Simulation summary

Crystal; Space group; Method; Vibrational Helmholtz free energy at 50 K [meV/atom]; Vibrational Helmholtz free energy at 100 K [meV/atom]; Vibrational Helmholtz free energy at 200 K [meV/atom]; Vibrational Helmholtz free energy at 298 K [meV/atom]; Vibrational Helmholtz free energy at 600 K [meV/atom]; Vibrational Helmholtz free energy at 1000 K [meV/atom]
TlSc3(BO3)4; R32; r²SCAN; 96; 95; 88; 75; 4; -140